Simulation summary

formula	space group	system	functional	remark	result
Rb2NbCl6(111) surface	Fm-3m	23.0 Å thick	WC	doubtful: it includes the strain energy of another functional's geometry	surface energy σ 0.1 J m⁻²
ZnAl4As4Se	R3m	-	DFT (LDA)	doubtful: it includes the strain energy of another functional's geometry	enthalpy of formation -0.5 eV/atom
AmCl3 (americium(III) chloride)	P6_3/m	(0001) surface, 8.2 Å thick	DFT (r2SCAN)	-	net magnetization 1.5 Bohr magnetons per atom
BaCu2P2	I4/mmm	(101) surface, 11.3 Å film	DFT (r2SCAN)	-	surface energy σ 0.8 J m⁻²
Ti4GaC2Se	P-6m2	-	rMS-RPBEl	-	density of electronic states g(E) within roughly 0.2 eV on either side of the Fermi level 0.257 states/eV per atom
Mg6In2N(111) surface	Fm-3m	5.1 Å thick	r2SCAN+D3(BJ)-ATM+SOC	doubtful	work function Φ 4.0 eV
HfZr2MoC4	P-1	N_C center (next to 2 Hf, 1 Mo and 3 Zr), 1/16 substitution	DFT (r2SCAN)	-	energy of substitution -1.9 eV
SrMgPtGa2(100) surface	Imm2	6.5 Å thick	hybrid DFT (HSE06)	-	work function Φ 3.4 eV
Zn6S5Te	R3	-	r2SCAN+D3(BJ)-ATM	-	computed largest gap near E_F 2.251 eV; computed E_LUMO − E_HOMO 2.251 eV
NbAuAl	P63/mmc	-	DFT (r2SCAN)	-	a-axis lattice constant 4.434 Å; c lattice constant 5.877 Å
MgInBi	F-43m	(110) surface, 5.0 Å film	WC	doubtful: it includes the strain energy of another functional's geometry	surface energy σ 0.6 J m⁻²
TbCu4In	F-43m	Ag_Cu center, 1/16 substitution	TM	-	density of electronic states g(E) within roughly 0.4 eV on either side of the Fermi level 0.673 states/eV per atom; spin polarisation in the vicinity of the Fermi level -69.92 %; total spin moment m_s of the cell 24.01 Bohr magnetons; largest atomic spin magnetic moment 5.760 Bohr magnetons
Cd2HgSe2Te	Imm2	(100) surface, 11.0 Å film	HSE12+SOC	-	computed smallest direct gap 1.632 eV
Cd3Zn2TeSe4	Cm	-	GAM	doubtful	hole effective mass (harmonic mean over directions) 0.172 mₑ
gamma-tellurium dioxide	P2_12_12_1	Be_Te center, 1/8 substitution	DFT (r2SCAN)	-	average distance from the dopant site to its 4 nearest neighbors 1.639 Å
Ta5WAl2C4	P-3m1	-	DFT (r2SCAN)	-	density of electronic states g(E) within roughly 0.4 eV on either side of the Fermi level 0.297 states/eV per atom
Hf2ZrSiC4(11-20) surface	P3m1	8.7 Å thick	DFT (PBEsol)	-	computed energy band gap 0.9 eV
Mn3Cu4Ge2	P-62m	As_Ge center, 1/6 substitution	BEEF-vdW	-	density of electronic states g(E) within roughly 0.4 eV on either side of the Fermi level 0.552 states/eV per atom; spin polarisation in the vicinity of the Fermi level -27.54 %; largest atomic spin magnetic moment 3.142 Bohr magnetons
Hf2TaNbCr2N6	C2	-	DFT (r2SCAN)	-	density of electronic states g(E) within roughly 0.4 eV on either side of the Fermi level 0.377 states/eV per atom; spin polarisation in the vicinity of the Fermi level 26.32 %; largest atomic spin magnetic moment 2.852 Bohr magnetons
CuIn2Se3Cl	Cm	-	DFT (PBEsol)	-	isotropic shear modulus μ (Hill approximation) 12.67 GPa; VRH-averaged elastic modulus E 32.39 GPa; ν (Hill average) 0.279; v_L (polycrystal) 2.877 km/s; polycrystalline transverse sound velocity 1.594 km/s
HfIrCoIn	F-43m	Zn_Co center, 1/8 substitution	DFT (PBEsol)	doubtful	energy of substitution 0.3 eV
Rb2TlBr3(100) surface	Immm	9.5 Å thick	hybrid DFT (HSE06)	-	computed energy band gap 4.5 eV
InAl2NP2(100) surface	Imm2	7.5 Å thick	DFT (LDA)	-	CBM depth below vacuum 4.2 eV
wolframite-type magnesium molybdate	-	Pb_Mg center, 1/4 substitution	mBEEF	doubtful: it includes the strain energy of another functional's geometry	energy of substitution 4.8 eV